DFT results

Fe$_2$RhPt intermetallic (space group Cmmm) was studied in DFT (r2SCAN), where its PDOS(E$_F$) of iron 3d orbitals per eV per atom of Fe equals 0.59, its PDOS(E$_F$) of rhodium 4d orbitals per eV per atom of Rh equals 0.41 and its PDOS(E$_F$) of platinum 5d orbitals per eV per atom of Pt equals 0.25.
Sc$_5$AuAl$_4$ intermetallic (space group P4/mmm) was studied in DFT (r2SCAN), where its PDOS(E$_F$) of scandium 3d orbitals per eV per atom of Sc equals 0.68, its PDOS(E$_F$) of gold 5d orbitals per eV per atom of Au equals 0.17 and its PDOS(E$_F$) of aluminum 3p orbitals per eV per atom of Al equals 0.16.
Sr3Au4Ge4 (space group Immm) was studied in DFT (r2SCAN), where its PDOS(E$_F$) of strontium 4d orbitals per eV per atom of Sr equals 0.43, its PDOS(E$_F$) of gold 5d orbitals per eV per atom of Au equals 0.13, its PDOS(E$_F$) of germanium 4s orbitals per eV per atom of Ge equals 0.054 and its PDOS(E$_F$) of germanium 4p orbitals per eV per atom of Ge equals 0.66.
Ir$_2$Ca$_2$Si$_2$B (space group C2/m) was studied in DFT (r2SCAN), where its PDOS(E$_F$) of calcium 3d orbitals per eV per atom of Ca equals 0.20, its PDOS(E$_F$) of iridium 5d orbitals per eV per atom of Ir equals 0.20, its PDOS(E$_F$) of silicon 3p orbitals per eV per atom of Si equals 0.14 and its PDOS(E$_F$) of boron 2p orbitals per eV per atom of B equals 0.14.